First-principles data

1. low-density amorphous InGaZnO4 (5.53 g/cm³), In atom (bonded to 5 O at 2.04 to 2.30 Å), defect-free, quenched sample 7: r2SCAN with semicore states (remark: such values missed their lab check, which had only other elements; a learned potential made the glass) ¹¹⁵In NQCC (C_Q) -360 MHz